DFT results

Mo3Ti5 (space group Pmm2) / optB86b-vdW / volume 16.1 Å³/atom
CdLi2GeSe2Te2 (space group Fmm2) / HSE12s / mean electron mass 0.27 m_e
HfTaV2C4 (space group Cmmm) / LDA / density of states within about 0.2 eV of the Fermi level 0.497 states/eV per atom
MgBa3O (space group Pm-3m), +2% biaxial strain in the (001) plane, other dimensions held / LDA / theoretical band gap 0.00 eV
TiSiC2 (space group R3m), +1% biaxial strain in the (0001) plane / PBEsol / energy relative to the unstrained cell 2.876 meV/atom / mean in-plane stress, positive in tension 3.921 GPa
SrPtBi2 (space group Cmmm) / HSE06 (remark: without LO-TO splitting) / top optical phonon 153 cm-1
chalcopyrite AlAgSe2, +1% uniaxial strain along [100] / r2SCAN / energy relative to the unstrained cell 0.278 meV/atom / uniaxial stress, positive in tension 0.366 GPa
VNbO5 (space group P4/nmm) / PET-OMat-S+D3(BJ) (machine-learned potential) / elastic constant C44 24.94 GPa / Poisson's ratio (Hill average) 0.260
Cu3RuY4 (space group P4/mmm) / r2SCAN+rVV10 / energy of formation -0.28 eV/atom
Zn2SeTe (space group P3m1) / PET-MAD-S 1.6+D3(BJ) (machine-learned potential) / lowest optical phonon at the zone centre (negative if imaginary) 29.64 cm⁻¹
Ni2AlMo3 (space group P3m1) / PBEsol+SOC / density of states within about 0.2 eV of the Fermi level 0.977 states/eV per atom
Y6CN2O3 (space group C2/m) / r2SCAN / density 5.917 g/cm³ / mean distance to the nearest neighbour 2.425 Å / lattice constant a 5.982 Å / lattice constant b 10.36 Å / lattice constant c 5.971 Å / β of the conventional cell 109.5 °
AlTa2C MAX phase (space group P6_3/mmc) / HISS+SOC / volume 14.1 Å³/atom
Mg2BaO3 (space group Immm) / GAM / energy of formation -2.20 eV/atom
Ag2Au (space group C2/m) / CHGNet 0.3.0 (machine-learned potential) / volume 18.0 Å³/atom
Ir7Fe (space group Fm-3m), at 20 GPa / r2SCAN (remark: not the ground state) / spin polarisation near the Fermi level 1.69 % / largest spin moment on one atom 3.417 μB